{"compound": "silanol-terminated α-quartz SiO2(0001) slab (geminal SiOH: 9.7 nm⁻²)", "system": "I atom (bonded to Hf; one of 4 alike) of intact adsorbed HfI4, surface coverage 0.70 nm⁻²", "method": "r2SCAN ΔSCF on r2SCAN+rVV10 geometries", "remark": "its lab check passed, but had no case like this", "core-level I 3d5/2 binding energy (from the vacuum level of the adsorbate-free surface, calibrated to one measured line) [eV]": 625.16}
{"compound": "clean Ru(0001) surface", "system": "I atom (bonded to H, and to Ru of the surface) of intact adsorbed HI, surface coverage 0.99 nm⁻²", "method": "RPBE ΔSCF on r2SCAN+rVV10 geometries", "remark": "its lab check passed, but had no case like this; at best metastable, as a reacted form is lower", "core-level I 3d5/2 binding energy (from the Fermi level, calibrated to one measured line) [eV]": 620.67}
{"compound": "clean Ir(111) surface", "system": "I atom (in I2Ti; bonded to Ti, and to Ir of the surface; one of 2 alike) of reacted TiI4 (split into I2Ti (on Ir) and 2 × I (on Ir)), surface coverage 0.98 nm⁻²", "method": "RPBE ΔSCF on r2SCAN+rVV10 geometries", "remark": "its lab check passed, but had no case like this; other products may be lower", "core-level I 3d5/2 binding energy (from the Fermi level, calibrated to one measured line) [eV]": 619.55}
{"compound": "amorphous Al2O3 surface with OH at an areal density of 7.2 nm⁻²", "system": "I atom (in a molecule with no bond to the surface; accepting 2 H bonds from O) of intact adsorbed SiH2I2, surface coverage 0.90 nm⁻²", "method": "PBEsol ΔSCF on r2SCAN+rVV10 geometries", "remark": "its lab check passed, but had no case like this; one small patch, and a learned potential made the glass; the surface is metastable, as it has a lower form; partly dissociated, with a bond stretched by over 18%; a bond of the surface opens", "core-level I 3d5/2 binding energy (from the vacuum level of the adsorbate-free surface, calibrated to one measured line) [eV]": 623.76}